{"compound": "YNiF5", "space_group": "C2/c, monoclinic", "method": "r²SCAN+U", "bulk modulus B [GPa]": 100}